Computed values

Calculations on NiAl(110) bonded to Ga2O3(11−20) (corundum type) with r2SCAN+rVV10 (remark: this method failed its lab check) yield an ideal work of separation of 1.51 J m-2, an interfacial work of adhesion (bounded above by 2γ of the metal) of 1.51 J m-2 and a Young's contact angle of 104 degrees.
Calculations on the tetragonal CoSn2(110)/triclinic HfZrO4(110) [baddeleyite (110)] interface with r2SCAN+rVV10 yield a minimum atom–atom distance between film and substrate of 1.95 Å and a potential step due to the interface dipole of 1.12 eV.
With HSE, we obtain for H as an interstitial at the interface of NiSi(001) on Si(001) (1.12×10¹⁴ per cm²) (remark: the contact is strongly strained; an idealized interface; the same calculation in r2SCAN failed its lab check) a segregation energy from bulk Si of -1.86 eV, a dopant energy at the interface relative to that in bulk NiSi of -1.06 eV and a dopant energy difference (NiSi interior minus Si interior) of -0.80 eV.
Calculations on amorphous Mg0.7Y0.3O0.84N0.21 on 4H-SiC with r2SCAN with hybrid band edges (remark: a learned potential made the glass) yield a valence band offset (hole barrier) of 1.221 eV.
With r2SCAN with HSE06 band edges, we obtain for a film of TiCu on β-Ga2O3(100) (remark: this method failed its lab check) a ΦBn of -0.03 eV and a ΦBp of 4.22 eV.
With r2SCAN with HSE06 band edges, we obtain for LaSn3 on Ge(001) (remark: this method failed its lab check) a ΦBn of 0.36 eV and a ΦBp of 0.30 eV.
Calculations on a film of Sc3In on InAlAs2(001) with r²SCAN yield an interfacial energy of -1.18 J m-2.
With r2SCAN+rVV10, we obtain for V(110) on YF3(001) (β-YF3 structure) an interfacial separation of 1.98 Å.
With r2SCAN+rVV10, we obtain for Fe(110) bonded to rock salt-type KBr(110) (remark: this method failed a lab check: a work of adhesion's change between two substrates) an ideal work of separation of 0.61 J m-2, an interfacial work of adhesion (bounded above by 2γ of the metal) of 0.61 J m-2 and a Young's contact angle of 142 degrees.
Calculations on Zr_Ti at the C49-TiSi2(021)/Si(110) interface (1.19×10¹⁴ cm⁻²) with HSE (remark: the contact is strongly strained; an idealized interface; the same calculation in r2SCAN failed its lab check) yield an energy difference between the impurity replacing titanium in the third atomic layer of C49-TiSi2 and the impurity at the main interface site of 0.00 eV and a site energy of the impurity at a bulk Ti lattice site in C49-TiSi2 with respect to the main interface site of 0.63 eV.
With r2SCAN+rVV10, we obtain for Cu(001) bonded to TiO2(110) (brookite type) an interfacial separation of 1.67 Å.
Calculations on the tetragonal InGaP2(112) [zincblende (110)]/tetragonal Ga2AsP(112) [zincblende (110)] interface, fit 2 with r2SCAN+rVV10 yield a work of separation W_sep of 1.88 J m-2, a d_min across the interface of 2.34 Å and an interface dipole barrier of -0.07 eV.